Simulation summary

| Compound | Symmetry | System | Theory | Remark | top zone-centre optical mode [cm^-1] |
|---|---|---|---|---|---|
| Hg5SSeTe3 | R3m | +2% uniaxial strain along [0001], other dimensions held | Stillinger-Weber (force field) | without LO-TO splitting | 314 |
| WRu$_{3}$Si$_{4}$ | R3 | - | DFT (r2SCAN) | without LO-TO splitting | 434 |
| LiCuSc2Te4 | I-42m | - | DFT (PBEsol) | without LO-TO splitting | 303 |
| Ga$_{3}$B$_{4}$P$_{7}$ | I$\bar{4}$m2 | (100)-plane biaxial strain: -3% | DFT (r2SCAN) | without LO-TO splitting | 739 |
| Be$_{3}$Hg$_{2}$ZnSe$_{6}$ | P3m1 | at the lattice parameters of Be$_{3}$Hg$_{2}$ZnS$_{6}$ | DFT (PBEsol) | without LO-TO splitting | 638 |
| Hf$_{5}$S$_{3}$Se$_{5}$Te$_{2}$ | P3m1 | (0001)-plane biaxial strain: +3% | r²SCAN+D3(BJ) | without LO-TO splitting | 294 |
| NbRu$_{2}$Pt | P4/mmm | +3.38% shear deformation between [100] and [001] | DFT (r2SCAN) | without LO-TO splitting | 224 |
| Rb$_{2}$WOCl$_{5}$ | I4mm | - | hybrid DFT (HSE06) | without LO-TO splitting | 1003 |
| SnCd3SeTe3 | R3m | - | PET-OMAD-S (machine-learned potential) | without LO-TO splitting | 142 |
| Cd$_{2}$HgZnSe$_{4}$ | Cm | (001)-plane biaxial strain: +0.8% | DFT (PBEsol) | without LO-TO splitting | 205 |
| Ba2MgInAu4Zn4 | C2/m | - | DFT (PBEsol) | without LO-TO splitting | 220 |
| Mg$_{2}$ZnTe$_{3}$ | P6$_{3}$/mcm | - | DFT (PBEsol) | without LO-TO splitting | 279 |
| Zr$_{2}$CoAs$_{4}$ | P$\bar{4}$m2 | - | DFT (PBEsol) | without LO-TO splitting | 345 |
| Ba2Zn2BiSbF2 | P4mm | - | vdW-DF-cx | without LO-TO splitting | 249 |
| 1T-SiTe2 | P-3m1 | +2% uniaxial strain along [11-20], other dimensions held | optB88-vdW | without LO-TO splitting | 289 |
| CaMnF$_{6}$ | R$\bar{3}$ | (0001) biaxial strain, ε$_{∥}$ = +1.5%, ε$_{⊥}$ = 0 | hybrid DFT (HSE06) | without LO-TO splitting | 655 |
| La$_{2}$Zn$_{2}$GeSn | P$\bar{6}$m2 | - | PET-OMat-S (machine-learned potential) | without LO-TO splitting | 235 |
| VNIBr3 | P-1 | on the lattice of VNICl3 | HSE06+D3(BJ) | without LO-TO splitting | 1117 |
| CdLa3O | Pm-3m | +2% uniaxial strain along [110] | DFT (r2SCAN) | without LO-TO splitting | 339 |
| Ir$_{7}$Al | Fm$\bar{3}$m | - | GFN1-xTB (tight binding) | without LO-TO splitting | 271 |
| Bi$_{3}$S$_{3}$O$_{2}$ | I4/mmm | (001)-plane biaxial strain: +2.4% | r²SCAN+D3(BJ) | without LO-TO splitting | 523 |
| K2AuBi | Cmcm | - | PET-OMAD-S (machine-learned potential) | without LO-TO splitting | 154 |
| LuAuOS | Cmme | - | SevenNet-0 (machine-learned potential) | without LO-TO splitting | 498 |
| ScTi5W2Zn4 | I4/mmm | - | DFT (r2SCAN) | without LO-TO splitting | 271 |
| Zn$_{2}$SnSiN$_{4}$ | I$\bar{4}$ | (001)-plane biaxial strain: +2% | DFT (PBEsol) | without LO-TO splitting | 763 |
| CdHgZn$_{5}$Te$_{7}$ | R3m | - | Stillinger-Weber (force field) | without LO-TO splitting | 273 |
| YAgSn$_{2}$S$_{4}$ | P2/m | - | PET-OMat-S (machine-learned potential) | without LO-TO splitting | 280 |
| V$_{2}$SiMoC$_{4}$ | P3m1 | (0001)-plane biaxial strain: -1% | DFT (PBEsol) | without LO-TO splitting | 760 |
| MgZnO$_{2}$ | R3m | (0001)-plane biaxial strain: -1% | DFT (PBEsol) | without LO-TO splitting | 550 |
| antiperovskite Mg3NAs | Pm-3m | - | DFT (PBEsol) | without LO-TO splitting | 550 |
| In$_{4}$GaP$_{4}$As | Imm2 | at the lattice parameters of In$_{4}$GaP$_{4}$Sb | GFN1-xTB (tight binding) | without LO-TO splitting | 336 |
| BaCaBiF | P4/nmm | - | PET-MAD-S 1.6 (machine-learned potential) | without LO-TO splitting | 225 |